Calculated properties

Sn₂P₂Se₆ [#148] by HSE06+D3 => formation energy -0.25 eV/atom
HfEuO₃ [#167] by PBE => density 9.06 g/cm³, energy above competing phases 12 meV/atom, cohesive energy 6.83 eV/atom
In₃Os [#136] by PBE => computed least direct gap 0.67 eV
La2Al3SiH2 [P1] by r²SCAN => volume 18.2 Å³/atom
Cs2Li2ZrSe4 [C222] by r²SCAN+rVV10 => computed least direct gap 2.91 eV
TiMgSeCl₃ [#11] by r²SCAN+U+rVV10 => volume 22.7 Å³/atom
SbNS2F6 [C2/m] by HSE06 => computed least direct gap 3.49 eV
TlY₂ [#194] by r²SCAN => largest atomic moment 0.39 μB, magnetisation 0.13 T, size of the spin polarisation at Fermi level 80 %, lead of parallel spins over the best other order 18 meV per magnetic atom
Re₃S₂I₂Br₃ [#12] by PBE => computed band gap 1.68 eV
TaNF [#12] by r²SCAN => volume 14.0 Å³/atom
AuFe₂Cs₂O₃ [#173] by r²SCAN (remark: the magnetic order is undecided) => largest atomic moment 3.40 μB, magnetisation 0.00 T, lead of parallel spins over the best other order -361.6 meV per magnetic atom
Hg2IBr [I4mm] by HSE06 => computed least direct gap 3.12 eV